CsTlIn2I4 (cesium thallium indium iodide) (space group P2/m, #10), +1% uniaxial strain along [010], other dimensions held by DFT (LDA) => computed VBM–CBM gap 1.89 eV
titanium trialuminide (space group I4/mmm, #139), on the lattice of CrAl3 by DFT-HSE06 => computed VBM–CBM gap 0.00 eV; vs lab value: unstrained TiAl3 (phase not stated): band gap = 0 eV (metallic, no gap)